First-principles data

Q: What does rev-vdW-DF2 give for the band of the O-H stretch of OH bonded to Si (2 modes per cell) at the reacting site after the step O-Hf(C5H5)2Cl* + H2O → O-Hf(C5H5)2(OH)* + HCl (earlier: HfCp2Cl2 binds at O-H and loses Cl as HCl) on (101) surface of α-cristobalite SiO₂ with 4.9 Q³ silanols/nm² (in-plane cell area of 1.6 nm²) (remark: such values missed their lab check in r2SCAN+rVV10; the product may have lower forms)?
A: The mean harmonic wavenumber weighted by IR intensity is 3686 cm^-1.

Q: What does rev-vdW-DF2 give for the band of the bend of OH bonded to Ga (the lower in wavenumber of 2 such; one mode per cell) at the reacting site before the step O-H* + WF6 → O-WF5* + HF on amorphous InGaZnO₄ surface carrying 6.9 × 10¹⁴ OH/cm² (in-plane cell area of 1.2 nm²) (remark: such values missed their lab check in r2SCAN+rVV10; one small patch, and a learned potential made the glass)?
A: The harmonic vibrational frequency is 824 cm^-1.

Q: What does r2SCAN+rVV10 give for a loss peak (mostly the N-H stretch of NH bonded to two Si) in the infrared difference spectrum (after less before, reacting groups only, field normal to the surface, 20 cm-1 line width) of the step N-H* + HfCl4 → N-HfCl3* + HCl on β-Si₃N₄(101̄0) surface terminated with 4.5 NH₂ and 4.5 NH per nm² (in-plane cell area of 1.3 nm²) (remark: such values missed their lab check in r2SCAN+rVV10; the product may have lower forms)?
A: The harmonic vibrational frequency is 3534 cm^-1.

Q: What does DFT (PBEsol) give for the band of the Si-H stretch of SiH3 bonded to Si (mixed with the Si-H stretch of SiH3 bonded to C; one mode per cell) at the reacting site after the step Si2H6(g) → SiH3* + SiH3* (at the two atoms of one dimer (bare Si and bare C)) on Si(001)-(2×1) surface terminated with hydrogen except at the reaction site (in-plane cell area of 2.4 nm²) (remark: the product may have lower forms)?
A: The harmonic vibrational frequency is 2133 cm^-1.

Q: What does HSE06 at r2SCAN's lattice give for the B(Ga)–Nᵢ pair in GaN (gallium nitride) (charge +1, Cs symmetry, local vibrational mode: the 3rd highest of 8)?
A: The harmonic frequency is 811 cm^-1.

Q: What does DFT (PBEsol) give for the band of the C-H stretch of CH3 bonded to Mo and Si (the 2nd highest in wavenumber of 3 such; one mode per cell) at the reacting site before the step F* + SiMe3* → SiMe3F (earlier: SiMe3F dissociates at its bond to F) on bare (110)-oriented Mo (in-plane cell area of 1.1 nm²) (remark: such values missed their lab check in r2SCAN+rVV10)?
A: The harmonic vibrational frequency is 2516 cm^-1.

Task: estimate the DFT (PBEsol) result for the band of the O-H stretch of hydrogen-bonded OH bonded to two Hf (one mode per cell) at the reacting site before the step O-H* + AlMe3 → O-AlMe2* + CH4 on hydroxylated (1̄11) face of monoclinic-phase HfO₂ with singly coordinated OH at 2.3 nm⁻² and bridging OH at 2.3 nm⁻² (in-plane cell area of 1.3 nm²) (remark: such values missed their lab check in r2SCAN+rVV10).
Answer: harmonic vibrational frequency 2687 cm^-1

Q: What does r2SCAN+rVV10 give for the band of the N-C stretch of CH2 bonded to C and N (mixed with the C-C stretch of CH3 bonded to C; the lower in wavenumber of 2 such; one mode per cell) at the reacting site after the step Ge-H* + Hf(NEtMe)4 → Ge-NEtMe* + HfH(NEtMe)3 on Ge(100)-(2×1) with the dangling bond of each dimer atom saturated by H (in-plane cell area of 1.3 nm²) (remark: the product may have lower forms)?
A: The harmonic vibrational frequency is 885 cm^-1 and the harmonic wavenumber after deuteration (H → D) is 742 cm^-1.

Task: estimate the r2SCAN+rVV10 result for the band of the O-H stretch of hydrogen-bonded OH bonded to two Al and Hf (2 modes per cell) at the reacting site after the step O-H* + HfBr4 → O-HfBr3* + HBr on OH-terminated α-Al₂O₃(0001) with 15.3 bridging OH nm⁻² (in-plane cell area of 1.4 nm²) (remark: such values missed their lab check in r2SCAN+rVV10; the product may have lower forms).
Answer: mean harmonic wavenumber weighted by IR intensity 3369 cm^-1 and harmonic wavenumber after deuteration (H → D) 2453 cm^-1

Task: estimate the r2SCAN meta-GGA result for C on As's site next to Te on As's site in zinc-blende GaAs (F-43m) (charge 0, Cs symmetry, local vibrational mode: the 3rd highest of 3, mainly a stretch of Ga-C).
Answer: harmonic frequency 555 cm^-1, harmonic wavenumber for a supercell of 64 lattice sites with single-k-point sampling 553 cm^-1 and harmonic LVM frequency (defect carbon as ¹³C instead of ¹²C) 534 cm^-1